Calculated properties

formula, space group, case, functional, remark, substitution energy [eV]
Sn₅Ge₅Si₂, Pm, "Al replacing Ge (next to 2 Ge and 2 Sn), 1 in 10", r2SCAN+SOC, doubtful: it includes the strain energy of another functional's geometry, 0.10